DFT results

crystal, symmetry, case, functional, remark, result
Mg₃Pd₄Ga₂, P3̄m1, +1.2% biaxial strain in the (0001) plane, HSE, -, N(E) within ~0.2 eV of EF 0.294 states/eV per atom; direction-averaged in-plane stress σip (positive for tension) 2.492 GPa
Y₂Cu₂Te, P6̄m2, -, OFR2, -, N(E) within ~0.2 eV of EF 0.617 states/eV per atom
In3AlN2P2, Pmm2, -, r2SCAN-L, -, N(E) within ~0.2 eV of EF 0.078 states/eV per atom
MgScBi, P4/nmm, -, GGA-PBEsol, -, N(E) within ~0.2 eV of EF 0.873 states/eV per atom
Pt₂Au₃, I4/mmm, -, OFR2, -, N(E) within ~0.2 eV of EF 0.527 states/eV per atom
K₂ZrTaO₆, Fm3̄m, +1.5% biaxial strain in the (001) plane, HSEsol, -, N(E) within ~0.2 eV of EF 0.440 states/eV per atom; strain energy per atom 7.936 meV atom⁻¹; direction-averaged in-plane stress σip (positive for tension) 6.085 GPa
Co₂Ni₂Cu₃, Imm2, -, r²SCAN, -, N(E) within ~0.2 eV of EF 0.757 states/eV per atom; DOS spin polarization near EF -60.27 %; largest single-site spin moment (m_max) 1.925 μB
PdAgGa₂, P4/mmm, on the lattice of PdCuGa2, WC, -, N(E) within ~0.2 eV of EF 0.276 states/eV per atom; average vF 9.238 10⁵ m/s
NiAg₂Cu₂Al₅, Cm, -, r²SCAN, -, N(E) within ~0.2 eV of EF 0.231 states/eV per atom
Sr₅Ag, P4/mmm, -2% biaxial strain in the (100) plane, HSE, -, N(E) within ~0.2 eV of EF 0.841 states/eV per atom; strain energy per atom 4.162 meV atom⁻¹; direction-averaged in-plane stress σip (positive for tension) -0.740 GPa
MnOs₆Ga, P6̄m2, on the lattice of MnNi6Ga, r2SCAN+rVV10, -, N(E) within ~0.2 eV of EF 0.759 states/eV per atom
La2Ir3InSi4, P-4m2, at 1.5 GPa, r²SCAN, doubtful, N(E) within ~0.2 eV of EF 0.558 states/eV per atom